1. SrTiV2O8 (P-3m1): optB88-vdW calculated minimum direct energy gap 2.275 eV
2. Ag1 La2 Li1 O2 S2 (P-4m2): HSE calculated minimum direct energy gap 3.373 eV, harmonic average of the effective mass of holes over crystal directions 0.678 m_e
3. Cd1 Pb3 S4 (Amm2): B1WC calculated minimum direct energy gap 1.564 eV
4. C8H6O2 (P21/c): rVV10 calculated minimum direct energy gap 2.647 eV
5. Ba1 O6 Pb2 Ti1 (F-43m): EV93 calculated minimum direct energy gap 1.944 eV
6. Ga2Al2B3N7 (R3m): r²SCAN calculated minimum direct energy gap 3.370 eV
7. C10H18Br2N4S2Sn (P-1), at a pressure of 3 GPa: HSE06+D3(BJ) calculated minimum direct energy gap 4.600 eV
8. Mo2 S2 Se2 Te2 W1 (P3m1), under biaxial strain of -1% in the (0001) plane: GGA-PBEsol (remark: doubtful: the gap is so narrow that the bands may be crossed or inverted) calculated minimum direct energy gap 0.463 eV